Ta₅Pt intermetallic (C2/m, no. 12), (100) slab, slab thickness = 14.4 Å by SG4 → E_vac − EF 4.07 eV
CaCo₂Sn₂ intermetallic (I4/mmm, no. 139), (100) slab, slab thickness = 6.3 Å by vdW-DF-cx+SOC (remark: doubtful) → E_vac − EF 3.76 eV